Calculated properties

Calculations on NbMnB2(010) surface (Amm2) (4.8 Å film) with PET-OMat-S (machine-learned potential) yield a surface energy of 3.17 J m⁻².

With EAM (force field), we obtain for NiCu2Al(11-20) surface (P3m1) (4.0 Å film) a surface energy of 1.64 J m⁻².

With GGA-PBEsol, we obtain for the (100) surface of Sr2TiSnO6 (I4/m) (11.2 Å film) a surface energy of 1.13 J m⁻².

Calculations on molybdenum monophosphide(10-10) surface (P63/mmc) (8.3 Å film) with GGA-PBEsol yield a surface energy of 1.78 J m⁻².

With PBE+D3, we obtain for AgAl(100) surface (P2/m) (3.7 Å film) (remark: doubtful: it includes the strain energy of another functional's geometry) a surface energy of 1.32 J m⁻².

Calculations on ordered NiGe0.5Si0.5(001) surface (P21) (9.1 Å film) with DFT-LDA yield a surface energy of 1.04 J m⁻².

With GGA-PBEsol, we obtain for the (001) surface of ThSb (Fm-3m) (15.7 Å film) a surface energy of 0.72 J m⁻².

With r²SCAN, we obtain for ordered Hf0.5Ti0.5Ge0.5Si1.5(100) surface (C2) (6.4 Å film) a surface energy of 1.75 J m⁻².

Calculations on the (10-10) surface of TaN (P63/mmc) (5.0 Å film) with GGA-PBEsol yield a surface energy of 2.38 J m⁻².

Calculations on rutile-type zirconium oxide(001) surface (8.2 Å film) with SevenNet-l3i5 (machine-learned potential) yield a surface energy of 1.70 J m⁻². Experiment gives ZrO2 (amorphous) a mean surface energy of 0.7 J/m² (surface enthalpy, derived from calorimetric data).

Calculations on ordered PdGe0.5Si0.5(100) surface (Pmn21) (5.2 Å film) with GGA-PBEsol (remark: doubtful: it includes the strain energy of another functional's geometry) yield a surface energy of 1.40 J m⁻².

With GGA-PBE, we obtain for zirconium monogermanide(001) surface (Fm-3m) (10.8 Å film) (remark: doubtful: it includes the strain energy of another functional's geometry) a surface energy of 0.84 J m⁻².

With SevenNet-l3i5+D3(BJ) (machine-learned potential), we obtain for alpha-quartz silicon dioxide(0001) surface (9.1 Å film) a surface energy of 2.41 J m⁻². When SiO2 (quartz, P3121) is measured, the mean surface energy is 0.78 J/m² (powder).

With SevenNet-l3i5 (machine-learned potential), we obtain for Fe2PtPd(110) surface (Pmmm) (4.3 Å film) a surface energy of 1.47 J m⁻².

Calculations on Na4IrO4(001) surface (I4/m) (4.7 Å film) with MACE-MPA-0+D3(BJ) (machine-learned potential) yield a surface energy of 0.75 J m⁻².

Calculations on RuPd2NiGe2(001) surface (P-4m2) (6.5 Å film) with r²SCAN (remark: doubtful: it includes the strain energy of another functional's geometry) yield a surface energy of 1.32 J m⁻².